Formula & Space group & Case & Functional & Remark & Density of states within about 0.4 eV of the Fermi level [states/eV per atom] \\
\hline
intermetallic Sr$_{2}$MgAl$_{7}$ & P-4m2 & Si incorporated on the Al sublattice (site 3 of 5), on 1 of 28 sublattice sites & MS-PBEl & - & 0.242 \\
ordered CaAu$_{2}$In$_{0.5}$Al$_{1.5}$ & P-4m2 & neutral Ca self-interstitial, supercell of 30 atoms & r2SCAN meta-GGA & - & 0.394 \\
TaPt$_{2}$Se$_{2}$S$_{3}$Te & Cm & - & DFT-LDA & - & 0.306 \\
lithium platinum oxide Li$_{4}$PtO$_{4}$ & I4/m & - & r2SCAN+rVV10 & doubtful: a missing or small moment may come from starting with too little spin, or none & 0.630 \\